First-principles data

crystal, theory, signed vertical distance of I above the clean slab's top atoms [angstrom], I displacement from the ideal lattice site [angstrom], minimum I–Rh interatomic distance [angstrom], q_Bader(I) [e], largest host-lattice atomic displacement u_max [angstrom]
I in place of one Rh atom 4.0 Å below the Rh(110) surface, rev-vdW-DF2, -3.92, 0.04, 2.72, 0.38, 0.22